{"compound": "tetragonal ScZr₂Ga₂", "space_group": "P4/mbm", "method": "r2SCAN", "current spin polarization (I_maj − I_min)/(I_maj + I_min) [%]": 51, "smallest principal plasma frequency [eV]": 2.44, "free-carrier plasma frequency along the direction where it is highest [eV]": 2.66, "product of bulk resistivity and electron mean free path [10⁻¹⁶ Ω m²]": 21.7, "product of bulk resistivity and mean free path along the most favourable axis [10⁻¹⁶ Ω m²]": 20.0, "product of bulk resistivity and mean free path along the least favourable axis [10⁻¹⁶ Ω m²]": 22.7}
{"compound": "ZrCoAl", "space_group": "P-62m", "method": "r2SCAN", "current spin polarization (I_maj − I_min)/(I_maj + I_min) [%]": 0.0, "smallest principal plasma frequency [eV]": 2.27, "free-carrier plasma frequency along the direction where it is highest [eV]": 3.35, "product of bulk resistivity and electron mean free path [10⁻¹⁶ Ω m²]": 18.0, "product of bulk resistivity and mean free path along the most favourable axis [10⁻¹⁶ Ω m²]": 11.7, "product of bulk resistivity and mean free path along the least favourable axis [10⁻¹⁶ Ω m²]": 24.7}
{"compound": "CaCuZnSi2", "space_group": "I-4m2", "method": "r²SCAN+rVV10", "current spin polarization (I_maj − I_min)/(I_maj + I_min) [%]": 0.0}
{"compound": "orthorhombic Zr₂HI₆", "space_group": "Amm2", "method": "r2SCAN", "current spin polarization (I_maj − I_min)/(I_maj + I_min) [%]": 0.0, "smallest principal plasma frequency [eV]": 0.15, "maximum ω_p along any direction with the r2SCAN meta-GGA [eV]": 2.77, "product of bulk resistivity and electron mean free path [10⁻¹⁶ Ω m²]": 91.2, "product of bulk resistivity and mean free path along the most favourable axis [10⁻¹⁶ Ω m²]": 30.7, "rms Fermi velocity [10⁵ m/s]": 4.78}
{"compound": "tetragonal CoGa₁₀", "space_group": "P4/mmm", "method": "r2SCAN", "current spin polarization (I_maj − I_min)/(I_maj + I_min) [%]": 0.0, "smallest principal plasma frequency [eV]": 5.23, "free-carrier plasma frequency along the direction where it is highest [eV]": 7.91, "product of bulk resistivity and electron mean free path [10⁻¹⁶ Ω m²]": 9.6, "bulk resistivity × electron MFP along the best axis [10⁻¹⁶ Ω m²]": 8.2, "product of bulk resistivity and mean free path along the least favourable axis [10⁻¹⁶ Ω m²]": 15.1}
{"compound": "ScNiP", "space_group": "Pnma", "method": "r2SCAN", "current spin polarization (I_maj − I_min)/(I_maj + I_min) [%]": 0.0, "smallest principal plasma frequency [eV]": 0.56, "free-carrier plasma frequency along the direction where it is highest [eV]": 0.96, "product of bulk resistivity and electron mean free path [10⁻¹⁶ Ω m²]": 282.6, "product of bulk resistivity and mean free path along the most favourable axis [10⁻¹⁶ Ω m²]": 176.0, "product of bulk resistivity and mean free path along the least favourable axis [10⁻¹⁶ Ω m²]": 439.0}
{"compound": "Nb₂CS MAX phase", "method": "r2SCAN", "current spin polarization (I_maj − I_min)/(I_maj + I_min) [%]": 0.0, "smallest principal plasma frequency [eV]": 2.92, "free-carrier plasma frequency along the direction where it is highest [eV]": 5.69, "product of bulk resistivity and electron mean free path [10⁻¹⁶ Ω m²]": 11.8, "bulk resistivity × electron MFP along the best axis [10⁻¹⁶ Ω m²]": 9.2, "product of bulk resistivity and mean free path along the least favourable axis [10⁻¹⁶ Ω m²]": 27.8}
{"compound": "γ′-Fe₄N", "space_group": "Pm-3m", "method": "PBE", "current spin polarization (I_maj − I_min)/(I_maj + I_min) [%]": 37, "ω_p²(majority spin) − ω_p²(minority spin) [eV²]": 5.2}
{"compound": "tetragonal Ba₃Sr₂Ge₃", "space_group": "I-42m", "method": "r2SCAN", "current spin polarization (I_maj − I_min)/(I_maj + I_min) [%]": 0.0, "smallest principal plasma frequency [eV]": 0.55, "free-carrier plasma frequency along the direction where it is highest [eV]": 2.12, "product of bulk resistivity and electron mean free path [10⁻¹⁶ Ω m²]": 61.8, "product of bulk resistivity and mean free path along the most favourable axis [10⁻¹⁶ Ω m²]": 43.1, "product of bulk resistivity and mean free path along the least favourable axis [10⁻¹⁶ Ω m²]": 464.8}
{"compound": "tetragonal CaPd₂P₂", "space_group": "I4/mmm", "method": "r2SCAN", "current spin polarization (I_maj − I_min)/(I_maj + I_min) [%]": 0.0}
{"compound": "Bi2Te3-type In₂Te₃", "space_group": "R-3m", "method": "r2SCAN", "current spin polarization (I_maj − I_min)/(I_maj + I_min) [%]": 0.0, "smallest principal plasma frequency [eV]": 2.46, "free-carrier plasma frequency along the direction where it is highest [eV]": 3.35, "product of bulk resistivity and electron mean free path [10⁻¹⁶ Ω m²]": 44.1, "product of bulk resistivity and mean free path along the most favourable axis [10⁻¹⁶ Ω m²]": 30.0, "product of bulk resistivity and mean free path along the least favourable axis [10⁻¹⁶ Ω m²]": 57.7}
{"compound": "Cu2AgAu7AlO2", "space_group": "P3m1", "method": "r²SCAN+rVV10", "current spin polarization (I_maj − I_min)/(I_maj + I_min) [%]": 0.0, "rms Fermi velocity [10⁵ m/s]": 10.65, "smallest principal plasma frequency [eV]": 0.66, "product of bulk resistivity and electron mean free path [10⁻¹⁶ Ω m²]": 13.2, "product of bulk resistivity and mean free path along the most favourable axis [10⁻¹⁶ Ω m²]": 8.8, "product of bulk resistivity and mean free path along the least favourable axis [10⁻¹⁶ Ω m²]": 913.7}
{"compound": "cubic Li₂AuGa", "space_group": "F-43m", "method": "r2SCAN", "current spin polarization (I_maj − I_min)/(I_maj + I_min) [%]": 0.0, "smallest principal plasma frequency [eV]": 7.87, "free-carrier plasma frequency along the direction where it is highest [eV]": 7.87, "product of bulk resistivity and electron mean free path [10⁻¹⁶ Ω m²]": 8.9, "product of bulk resistivity and mean free path along the most favourable axis [10⁻¹⁶ Ω m²]": 8.9, "product of bulk resistivity and mean free path along the least favourable axis [10⁻¹⁶ Ω m²]": 8.9}
{"compound": "tetragonal Ta₃Te₂", "space_group": "I4/mmm", "method": "r²SCAN+rVV10", "current spin polarization (I_maj − I_min)/(I_maj + I_min) [%]": 0.0, "rms Fermi velocity [10⁵ m/s]": 5.98, "smallest principal plasma frequency [eV]": 1.76, "product of bulk resistivity and electron mean free path [10⁻¹⁶ Ω m²]": 17.0, "product of bulk resistivity and mean free path along the most favourable axis [10⁻¹⁶ Ω m²]": 12.3, "product of bulk resistivity and mean free path along the least favourable axis [10⁻¹⁶ Ω m²]": 74.3}
{"compound": "hexagonal Cs₂PdSn₆", "space_group": "P-62m", "method": "r²SCAN+rVV10", "current spin polarization (I_maj − I_min)/(I_maj + I_min) [%]": 0.0, "rms Fermi velocity [10⁵ m/s]": 3.92, "smallest principal plasma frequency [eV]": 1.00, "product of bulk resistivity and electron mean free path [10⁻¹⁶ Ω m²]": 30.2, "product of bulk resistivity and mean free path along the most favourable axis [10⁻¹⁶ Ω m²]": 12.8, "product of bulk resistivity and mean free path along the least favourable axis [10⁻¹⁶ Ω m²]": 94.9}
{"compound": "cubic ThPd₃", "space_group": "Pm-3m", "method": "r2SCAN", "current spin polarization (I_maj − I_min)/(I_maj + I_min) [%]": 0.0}